DFT results

1. amorphous-phase InGaZnO4, O atom (bonded to 3 In and 1 Ga at 2.07 to 2.27 Å), defect-free, quenched sample 8: HSE06 on r2SCAN geometries (remark: such values missed their lab check; a learned potential made the glass) C_Q(¹⁷O) -2.40 MHz